First-principles data

Formula  Space group  System  Method  Calculated G0W0 direct quasiparticle gap [eV]
wolframite InTaO4  P2/c  gap: G0W0  G₀W₀@r²SCAN  5.90
(NO2)SbF6  Cmmm  gap: G0W0  G₀W₀@r²SCAN  9.32
triclinic YPS<sub>4</sub>  P-1  gap: G0W0  G₀W₀@r²SCAN  3.69